Calculated properties

Crystal  Symmetry  System  Theory  Remark  Result  measured
L21 UAu₂In  -  -  the Hubbard-I limit (on PBEsol, with multiplets scaled as the lanthanides' are)  -  valency of the f-element ion within the Hubbard-I approximation 3; energy to transfer an electron from the valence band to the f shell (Hubbard-I) 4.0 eV  -
LaMgSi  P63/mmc  (10-12) surface  r²SCAN  -  vacuum work function 3.45 eV  -
Sr₂CoFeO₆  P4/mmm  -  r²SCAN+U  -  ρ 5.65 g/cm3; DOS at the Fermi level 0.142 per eV per atom  -
(02-21)-oriented RaNi₁₂B₆ surface  R-3m  ISPIN = 1  r²SCAN  -  surface energy 1.86 J m-2  -
Ir₂TlP₂  I4/mmm  -  r²SCAN+rVV10  -  magnetization M 0.00 μB per atom  -
Li₂ZnIn₂O₅  Cm  -  HSE06  -  computed bandgap 3.42 eV  -
ZnAl₂O(BO₃)₂  R32  -  HSE06  -  computed bandgap 6.00 eV  -
YTa₅Ru₄  P4/mmm  -  r²SCAN  -  enthalpy of formation -0.39 eV per atom  -
RbCdAlF₆  F-43m  -  r²SCAN  -  EST (hole) 1.43 eV; ε_STH − ε_VBM 3.69 eV  -
SrAuSb  P63/mmc  -  r²SCAN+rVV10  -  surface energy γ of the lowest-energy face in its most stable termination 0.71 J m-2  -
Pt₃In₈  Pm-3m  -  r²SCAN+rVV10  -  magnetization M 0.00 μB per atom  -
rocksalt SrO  -  -  HSE06  -  computed bandgap 4.79 eV  band gap 5.77 eV
complex of titanium and an adjacent fourfold-coordinated vacancy in HfO₂ with Δμ(O) set to −3 eV  -  -  VASP (PBEsol, Makov-Payne)  -  first-electron thermal trap depth below the CBM 1.70 eV; relaxation energy of the first added electron 1.00 eV; optical depth of the first trapped electron 2.70 eV  -
⅔ NC + ⅓ P on the C face of 3C-SiC(111) at +2.5% strain  -  -  Ours   (LDA)  -  grafting energy E_graft 0.420 eV per site; depth of the valence band maximum below the vacuum level 10.0 eV; EA 8.84 eV  -
half-Heusler LuAuSn  -  -  HSE06  -  computed bandgap 0.14 eV  -
AcSBr  F-43m  -  r²SCAN+rVV10  -  magnetization M 0.00 μB per atom  -
SrN₂  I4/mmm  -  r²SCAN  -  mean atomic volume 15.4 Å³/atom  -
RbScS2  R-3m  P on S's site  r²SCAN+rVV10, against HSE06's band edges  -  acceptor transition level relative to the valence band maximum 1.07 eV; distance of the deepest charge transition level from the closer band edge 1.07 eV  -
Er₃Cu₄Ge₄  Immm  -  r²SCAN  -  enthalpy of formation -0.69 eV per atom  -
CsLaRh₄As₄  P4/mmm  -  PBEsol  -  computed bandgap 0.00 eV  -
Eu2BeSiF2  R3m  -  HSE06  -  enthalpy of formation -2.08 eV per atom  -
(01-12)-oriented PdTl₂ surface  P-3m1  -  RPBE  -  E_ads(H) from RPBE 0.15 eV; CO adsorption energy (RPBE) -0.68 eV; energy of adsorption of H minus that of CO using the Hammer–Hansen–Nørskov revised PBE (RPBE) functional 0.82 eV  -
CdGa₂Se₂S₂  R-3m  -  HSE06+D3  -  computed smallest valence-to-conduction band separation at the same k-point 1.84 eV; ρ 4.96 g/cm3; E_compound − E_competing phases 45 meV atom⁻¹  -
(210)-oriented CsCl-type NiBe surface  -  ISPIN = 1  r²SCAN  -  surface energy 2.75 J m-2  -
V₄GaGe₂Si  I4/mcm  -  r²SCAN  -  maximum local moment m_max 1.17 Bohr magnetons; magnetization 0.00 T; magnitude of the spin polarisation P at the Fermi energy 0.0 %; min(E_non-FM) − EFM -35.8 meV per magnetic atom  -
NpGe₃  P4/mmm  -  r²SCAN  -  min(E_non-FM) − EFM -171 meV per magnetic atom  -
(11-1)-oriented RuB₄S₄ surface  P1  -  r²SCAN  -  surface energy 0.59 J m-2  -
(001)-oriented KNi₂Si₂ surface  I4/mmm  alternative termination, non-spin-polarized  PBE  -  surface energy 0.51 J m-2  -
aluminum-doped 4H-SiC with a doping concentration of 10^20.5 cm⁻³, grown at 2200 °C, an anion share of 1 and a hydrogen pressure of 10^−0.5 bar  -  -  Ours   (r²SCAN)  hydrogen from H2 or its compound with the anion, whichever gives it the lower chemical potential; in holes, at the solubility limit  log₁₀ of the upper limit on doping in cm⁻³ 20.65  -
Ac₂BiI₂  P-3m1  -  vdW-DF3-opt2  -  enthalpy of formation -1.28 eV per atom  -
NaLiCO₃  C2/m  -  r²SCAN  -  enthalpy of formation -1.93 eV per atom  -
(0001)-oriented Na₂SnCl₆ surface  P-31m  -  r²SCAN+rVV10  -  surface energy 0.12 J m-2  -